DFT results

CGeSiSn (#9), pressurized to 10 GPa by HSE06 hybrid DFT (remark: without LO-TO splitting) => highest optical phonon frequency at Γ 838 1/cm
CsNa$_{2}$Sb (#225) by RPA@r2SCAN => formation energy per atom -0.5 eV per atom
HfTiSn2 (P4/mmm) by PBEsol+DMFT => highest long-lived on-site d-electron moment in the paramagnetic (PM) phase 0.202 μB, largest instantaneous d-shell magnetic moment 1.625 μB, quasiparticle mass renormalisation 1.139
Cd$_{3}$SSe$_{4}$Zn$_{2}$ (#44) by PET-OMAD-S+D3(BJ) (machine-learned potential) => volume 24 A^3/atom
AgAuInPd (#131) by DFT (PBEsol) => formation energy per atom -0.3 eV per atom
CuLi$_{3}$ (#25) by r2SCAN+D4 => formation energy per atom 0.1 eV per atom
InNbO$_{3}$ (#99) by HSE06 hybrid DFT => density ρ 5.126 g/cc, mean nearest-neighbor separation 2.034 Å, lattice parameter a 3.808 Å, average In-site bond length (8 nearest neighbors) 2.892 Å
BaPtSr (#107), same cell size and shape as BaSrCu by HSE06 hybrid DFT => calculated E$_{gap}$ 0.0 eV
Na2YBiTe4 (P2/m), -2% biaxial strain in the (100) plane by PET-OMAD-S+D3(BJ) (machine-learned potential) => total energy per atom referenced to zero strain 3.873 meV atom⁻¹, average in-plane stress (tensile positive) -1.072 GPa
CdInLiSe$_{3}$ (#8), +2.4% biaxial strain parallel to (001), zero out-of-plane strain by r2SCAN+D4 => calculated E$_{g}$^dir 1.459 eV
Li$_{2}$Mg$_{2}$P$_{4}$Sr$_{3}$ (#164) by r2SCAN+SOC => volume 23 A^3/atom
TiZr$_{4}$ (#87) by r2SCAN+SOC => calculated E$_{gap}$ 0.0 eV
AlInNa$_{2}$S$_{2}$Se$_{2}$ (#5) by DFT (PBEsol) => longitudinal wave speed c$_{L}$ in a polycrystal 3.469 km s⁻¹, aggregate shear-wave velocity V$_{S}$ 1.674 km s⁻¹, Debye temperature derived from elastic moduli 189.7 K
BBa$_{2}$BrN$_{2}$ (#166) by PET-OMAD-S (machine-learned potential) => mean κ$_{lat}$ (T = 300 K) 1.575 W m-1 K-1, in-plane (⊥ c) lattice thermal conductivity at 300 K 1.927 W m-1 K-1, lattice thermal conductivity parallel to c (300 K) 0.870 W m-1 K-1, lattice thermal conductivity (κ$_{xx}$ + κ$_{yy}$ + κ$_{zz}$)/3 at 300 K with one isotope per element 1.579 W m-1 K-1
Pb$_{4}$Se$_{5}$Sr (#71) by optB88-vdW => calculated E$_{gap}$ 0.9 eV
RhLiCu4 (F-43m) by HSE06 hybrid DFT => formation energy per atom 0.0 eV per atom